In1 Ti3 (Pm-3n) / DFT-r2SCAN / ρ_calc 5.94 g/cm³ / ΔE vs. competing phases 18 meV atom⁻¹ / cohesive energy 4.29 eV atom⁻¹ / density of states at the Fermi energy 1.12 per eV per atom